{"compound": "Cu₂InAlSeS₃", "space_group": "P1", "method": "HSE06", "ΔHf [eV atom⁻¹]": -0.8}
{"compound": "CoAg₃Zn₄", "space_group": "P4/mmm", "method": "HISS+SOC", "theoretical VBM–CBM gap [eV]": 0.0}